First-principles data

[r2SCAN on HSE06 geometries] monoclinic HfO2 (space group P21/c), Rh on Hf's site, charge -2, spin 1/2, about C1 symmetry: integrated spin density summed over all Hf sites = 0.02 electrons, integrated spin density summed over all O sites = 0.17 electrons, integrated spin density summed over all Rh sites = 0.81 electrons
[r2SCAN on HSE06 geometries] ordered Hf0.5Zr0.5O2 (space group Pc, no. 7), tantalum-oxygen pair (Ta_{Hf}–O_{i}), polar orthorhombic polymorph, (001) planes occupied alternately by hafnium and zirconium, defect with net charge -2, electron spin 1/2 and symmetry close to C1: integrated spin density summed over all Hf sites = 0.05 electrons, integrated spin density summed over all O sites = 0.25 electrons, integrated spin density summed over all Ta sites = 0.65 electrons, integrated spin density summed over all Zr sites = 0.05 electrons
[PBEsol on HSE06 geometries] alpha-quartz SiO2 (space group P3_221, no. 154), hafnium-hafnium pair (Hf_{Si}–Hf_{Si}), q = -1, S = 1/2, approximately C1 symmetry: integrated spin density summed over all Hf sites = 0.60 electrons, integrated spin density summed over all O sites = 0.38 electrons, integrated spin density summed over all Si sites = 0.02 electrons